First-principles data

- ordered Zn2Sn0.5Ge0.5O4 (#12), point defect V_O^{0} (next to 1 Sn and 3 Zn), 28-atom cell, from the pure elements: MACE-MPA-0+D3(BJ) (machine-learned potential) formation energy 4.10 eV
- Au3In (#221), point defect V_Au^{0}, 32-atom cell, Au-rich: DFT-HSE06 (remark: doubtful: it includes the strain energy of another functional's geometry) formation energy 0.19 eV
- NbMo3As6 (#8), point defect B_i^{0}, 30-atom cell, from the pure elements: DFT-PBEsol formation energy 0.32 eV
- Ta2BP (#194), point defect V_Ta^{0}, 32-atom cell, from the pure elements: r2SCAN-L (remark: doubtful: it includes the strain energy of another functional's geometry) formation energy 5.32 eV
- ordered PbHf0.5Ti0.5O3 (#8), point defect V_Pb^{0} (site 2 of 2), 30-atom cell, from the pure elements: DFT-r2SCAN formation energy 5.14 eV
- ordered CoAs0.25Sb0.75 (#25), point defect As_i^{0}, 32-atom cell, from the pure elements: DFT-HSE06 (remark: doubtful: it includes the strain energy of another functional's geometry) formation energy 3.08 eV
- Ga3PAs2 (#21), point defect V_As^{0} (site 1 of 3), 24-atom cell, from the pure elements: SevenNet-l3i5 (machine-learned potential) formation energy 2.64 eV
- TiNbRu6 (P4/mmm), neutral Ru-on-Nb antisite, 32-atom cell, from the pure elements: DFT-HSE06 (remark: doubtful: it includes the strain energy of another functional's geometry) formation energy 1.30 eV
- BeZnS2 (#122), point defect V_S^{0}, 32-atom cell, from the pure elements: DFT-PBEsol formation energy 3.79 eV
- Zr8Ge2C3N3 (#164), point defect V_Ge^{0}, 48-atom cell, from the pure elements: DFT-r2SCAN formation energy 2.14 eV
- HfZr2S4Se2 (#164), point defect Se_S^{0} (next to 3 Zr), 36-atom cell, from the pure elements: PET-OMAD-S (machine-learned potential) (remark: doubtful: it includes the strain energy of another functional's geometry) formation energy 0.37 eV
- YCu6Ge2 (#123), point defect H_i^{0}, 36-atom cell, from the pure elements: DFT-HSE06 (remark: doubtful: it includes the strain energy of another functional's geometry) formation energy 0.14 eV